- YPaO4 [I41/amd]: r2SCAN meta-GGA elastic shear modulus 88 GPa, modulus of elasticity 232 GPa
- Ag2Cu2O2(SeO3) [P-1]: r²SCAN+rVV10 average volume per atom 13 A^3/atom